{"formula": "rhombohedral bismuth telluride", "sg": "R-3m", "experimental value": "smallest direct gap 0.18 eV, band gap 0.15 eV (300 K)", "xc": "HSE06 hybrid DFT", "calculated lowest direct bandgap [eV]": 0.91, "calculated E_g^SOC [eV]": 0.07}